DFT results

According to r2SCAN+SOC, In substituting for Ag in Mo5Ag2 (I4/mmm) (1 in 10) (remark: doubtful: it includes the strain energy of another functional's geometry) has a substitution energy E_sub of -0.97 eV.
At the rVV10 level, the point defect Ir_Hf (10-fold site) in Hf3Te2 (I4/mmm) (substitution level 1/15) shows a substitution energy E_sub of -0.05 eV.
According to MACE-MPA-0 (machine-learned potential), the point defect P_Te (site 4 of 4) in Ge8SSe3Te4 (Pm) (substitution level 1/8) (remark: doubtful: it includes the strain energy of another functional's geometry) has a substitution energy E_sub of 0.71 eV.
According to revTPSS, the point defect Ge_Si in MgSnSi2O7 (C2) (substitution level 1/6) (remark: doubtful: it includes the strain energy of another functional's geometry) has a substitution energy E_sub of 3.77 eV.
At the DFT-r2SCAN level, the point defect Pt_Rh in MnRhCoGe (F-43m) (substitution level 1/8) shows a substitution energy E_sub of 0.12 eV.
At the MACE-MPA-0 (machine-learned potential) level, the point defect Cd_In (site 2 of 2) in InGaSb2 (R3m) (substitution level 1/8) shows a substitution energy E_sub of 0.17 eV.
According to DFT-r2SCAN, the point defect Ga_Si (site 2 of 3) in WGeSi (Fmm2) (substitution level 1/12) has a substitution energy E_sub of 0.26 eV.
At the r2SCAN+rVV10 level, the point defect S_Se (site 2 of 3) in TiMoSe3Te (P3m1) (substitution level 1/12) shows a substitution energy E_sub of -0.34 eV.
At the DFT-HSE06 level, the point defect Ag_Nb in Nb2C (P-3m1) (substitution level 1/18) shows a substitution energy E_sub of 3.46 eV.
At the PET-OMat-S (machine-learned potential) level, the point defect Ge_Al in AlNbO4 (I41md) (substitution level 1/6) shows a substitution energy E_sub of 3.94 eV.
According to r2SCAN+rVV10, W substituting for Ti (next to 5 C and 1 N) in TiNbCN (C2/m) (1 in 12) (remark: doubtful: it includes the strain energy of another functional's geometry) has a substitution energy E_sub of 2.70 eV.
According to DFT-PBEsol, the point defect Re_Ta in Ba2LaTaO6 (R-3) (substitution level 1/4) has a substitution energy E_sub of 5.37 eV.
At the TM level, the point defect Zr_Ta (next to 4 Ta and 4 W) in Ta4W3 (R-3m) (substitution level 1/16) (remark: doubtful: it includes the strain energy of another functional's geometry) shows a substitution energy E_sub of 0.75 eV.
At the BEEF-vdW level, the point defect Ru_Pt in L12 Fe3Pt (substitution level 1/8) shows a substitution energy E_sub of 1.37 eV.
According to DFT-r2SCAN, the point defect Hf_V in TiV4W (F-43m) (substitution level 1/16) has a substitution energy E_sub of 1.43 eV.
According to SevenNet-0 (machine-learned potential), the point defect Fe_Si in Co2HfSi2 (I4/mmm) (substitution level 1/10) has a substitution energy E_sub of 1.97 eV.
According to MS0, Ti substituting for Sc (next to 1 Co, 4 Rh, 6 Sc and 3 Zn) in Sc4Rh2CoZn (R-3m) (1 in 16) (remark: doubtful: it includes the strain energy of another functional's geometry) has a substitution energy E_sub of 0.29 eV.
At the DFT-r2SCAN level, the point defect Mo_V in L10 VIr (P4/mmm) (substitution level 1/16) shows a substitution energy E_sub of 0.54 eV.
According to BEEF-vdW, Ga substituting for Cd (site 4 of 6) in Cd6STe5 (P3m1) (1 in 18) (remark: doubtful: it includes the strain energy of another functional's geometry) has a substitution energy E_sub of 0.70 eV.
At the DFT (LDA) level, Ge substituting for Cu in CuBS2 (I-42d) (1 in 8) (remark: doubtful: it includes the strain energy of another functional's geometry) shows a substitution energy E_sub of 3.96 eV.
According to DFT-PBEsol, Hg substituting for B (site 3 of 5) in GaB5P6 (P1) (1 in 10) (remark: doubtful: it relaxed to a cell whose proportions differ from the given one's by over 8%) has a substitution energy E_sub of 3.00 eV.
At the MACE-MPA-0 (machine-learned potential) level, vanadium substituting for Mn in beta-Mn3Al9Si (substitution level 1/6) shows a substitution energy E_sub of 0.47 eV.
At the DFT-PBEsol level, the point defect Na_Fe (next to 4 Fe and 4 Si) in Fe3Si (Fm-3m) (substitution level 1/24) shows a substitution energy E_sub of 3.72 eV.
At the BEEF-vdW level, the point defect Te_I (5-fold site) in CsCaI3 (Cmcm) (substitution level 1/18) (remark: doubtful: it includes the strain energy of another functional's geometry) shows a substitution energy E_sub of 2.24 eV.